Calculated properties

Calculations on rhombohedral LiTl<sub>2</sub>Np<sub>3</sub>O<sub>12</sub> (space group No. 166) with r2SCAN yield an occupation n_5f per Np atom of 3.5, a band center ε_5f − E<sub>VBM</sub> of occupied Np states of -2.34 eV, an occupation n_2p per O atom of 4.4 and a band center ε_2p − E<sub>VBM</sub> of occupied O states of -2.53 eV.
Calculations on monoclinic Rb<sub>2</sub>Y<sub>2</sub>PaTe<sub>6</sub> (space group No. 12) with r²SCAN+rVV10 yield an occupation n_4p per Rb atom of 6.0, a band center ε_4p − E<sub>VBM</sub> of occupied Rb states of -11.92 eV, an occupation n_4d per Y atom of 1.8, an occupation n_6d per Pa atom of 2.5, an occupation n_5f per Pa atom of 1.8 and a band center ε_5f − E<sub>VBM</sub> of occupied Pa states of -0.72 eV.
With r2SCAN, we obtain for Ba4LaTa10O30 (space group Imm2) an occupation n_5p per Ba atom of 5.9, a centre of gravity of the occupied Ba 5p states with respect to the Fermi energy of -14.18 eV, an occupation n_5d per La atom of 1.1, a centre of gravity of the occupied La 5d states with respect to the Fermi energy of -6.20 eV, an occupation n_4f per La atom of 0.2 and a centre of gravity of the occupied La 4f states with respect to the Fermi energy of -4.92 eV.
With r2SCAN, we obtain for Ta9Te8 (space group P1) an occupation n_5d per Ta atom of 4.1, a centre of gravity of the occupied Ta 5d states with respect to the Fermi energy of -2.50 eV, an occupation n_5s per Te atom of 1.7, a centre of gravity of the occupied Te 5s states with respect to the Fermi energy of -12.40 eV, an occupation n_5p per Te atom of 4.2 and a centre of gravity of the occupied Te 5p states with respect to the Fermi energy of -4.11 eV.
With r2SCAN, we obtain for tetragonal Ba<sub>2</sub>PdZn<sub>4</sub>Si<sub>3</sub> (space group No. 115) an occupation n_5p per Ba atom of 6.0, a centre of gravity of the occupied Ba 5p states with respect to the Fermi energy of -13.34 eV, an occupation n_4d per Pd atom of 9.6, a centre of gravity of the occupied Pd 4d states with respect to the Fermi energy of -2.86 eV, an occupation n_3d per Zn atom of 10 and a centre of gravity of the occupied Zn 3d states with respect to the Fermi energy of -7.45 eV.
With r²SCAN+rVV10, we obtain for monoclinic Li<sub>3</sub>Y<sub>2</sub>PuTe<sub>6</sub> (space group No. 12) an occupation n_4d per Y atom of 1.8, an occupation n_6d per Pu atom of 2.2, an occupation n_5f per Pu atom of 5.4, a band center ε_5f − E<sub>VBM</sub> of occupied Pu states of -0.70 eV, an occupation n_5s per Te atom of 1.7 and a band center ε_5s − E<sub>VBM</sub> of occupied Te states of -10.53 eV.
Calculations on orthorhombic LaTc<sub>4</sub>Ge<sub>2</sub> (space group No. 65) with r2SCAN yield an occupation n_5d per La atom of 2.2, a centre of gravity of the occupied La 5d states with respect to the Fermi energy of -2.41 eV, an occupation n_4f per La atom of 0.2, a centre of gravity of the occupied La 4f states with respect to the Fermi energy of -1.50 eV, an occupation n_4d per Tc atom of 6.0 and a centre of gravity of the occupied Tc 4d states with respect to the Fermi energy of -2.64 eV.
Calculations on Sn3GeS4 (space group Pm) with r²SCAN+rVV10 yield an occupation n_5s per Sn atom of 1.8, a band center ε_5s − E<sub>VBM</sub> of occupied Sn states of -5.79 eV, an occupation n_5p per Sn atom of 1.8, an occupation n_4s per Ge atom of 1.8, a band center ε_4s − E<sub>VBM</sub> of occupied Ge states of -7.10 eV and an occupation n_4p per Ge atom of 2.0.
Calculations on monoclinic Ni<sub>2</sub>Si(P<sub>2</sub>O<sub>7</sub>)<sub>2</sub> (space group No. 15) with r²SCAN+U yield an occupation n_2p per O atom of 5.1 and a band center ε_2p − E<sub>VBM</sub> of occupied O states of -3.52 eV.
With r2SCAN, we obtain for orthorhombic PrMgNi<sub>4</sub>H<sub>4</sub> (space group No. 31) an occupation n_5d per Pr atom of 2.6, a centre of gravity of the occupied Pr 5d states with respect to the Fermi energy of -3.50 eV, an occupation n_3d per Ni atom of 8.9, a centre of gravity of the occupied Ni 3d states with respect to the Fermi energy of -2.02 eV, an occupation n_1s per H atom of 1.3 and a centre of gravity of the occupied H 1s states with respect to the Fermi energy of -6.52 eV.
With r2SCAN, we obtain for tetragonal LaY<sub>4</sub>Cu<sub>5</sub> (space group No. 123) an occupation n_5d per La atom of 2.5, a centre of gravity of the occupied La 5d states with respect to the Fermi energy of -1.82 eV, an occupation n_4f per La atom of 0.2, a centre of gravity of the occupied La 4f states with respect to the Fermi energy of -1.39 eV, an occupation n_4d per Y atom of 2.2 and a centre of gravity of the occupied Y 4d states with respect to the Fermi energy of -1.98 eV.
Calculations on tetragonal NaBiCu<sub>2</sub>F<sub>8</sub> (space group No. 97) with r²SCAN+U yield an occupation n_2p per F atom of 5.7 and a band center ε_2p − E<sub>VBM</sub> of occupied F states of -2.74 eV.